{"compound": "the reaction NH* → H* + N* on Al-terminated Ni2Al3(10-11)", "method": "rev-vdW-DF2", "remark": "this method missed its lab check", "Ea from the adsorbed reactant [eV]": 1.40}
{"compound": "reaction SiH3Cl* → SiH2Cl* + H* on Si-terminated MnP-type RhSi(011) (axes b < a < c) precovered with 10.1 F per nm²", "system": "A = 1.58 nm²", "method": "r2SCAN+rVV10//rev-vdW-DF2", "remark": "the same calculation in rev-vdW-DF2 missed its lab check on clean surfaces' barriers; the surface itself rearranges; the layer rearranges into a lower form than its reference; an adsorbed state may be short-lived; the layer has a lower arrangement that the search missed; the saddle has no imaginary mode on a rigid slab; counts from the reactant's rearranged layer; may include a further rebuilding of the surface; the saddle is mainly another motion than the bond's breaking", "Ea from the adsorbed reactant [eV]": 0.05}
{"compound": "dissociation of SiCl4* into SiCl3* and Cl* on the Si-terminated (112) surface of tetragonal MoSi2 precovered with 8.1 Cl atoms/nm²", "system": "A = 1.24 nm²", "method": "rev-vdW-DF2", "remark": "this method missed its lab check on clean surfaces' barriers; the surface itself rearranges; the layer has a lower arrangement that the search missed; the saddle has no imaginary mode on a rigid slab; the layer rearranges into a higher form than its reference, and a lower one may exist; may include a further rebuilding of the surface; the saddle is mainly another motion than the bond's breaking", "Ea from the adsorbed reactant [eV]": 2.48}
{"compound": "the reaction Al(CH3CH(CH2)CH3)2(CH2CHCH2)* → Al(CH3CH(CH2)CH3)2* + CH2CHCH2* on Al-terminated NiAl(100)", "method": "optB88-vdW//rev-vdW-DF2", "remark": "the same calculation in rev-vdW-DF2 missed its lab check", "Ea from the adsorbed reactant [eV]": 0.26, "TS energy vs. gas-phase reactant [eV]": -2.92}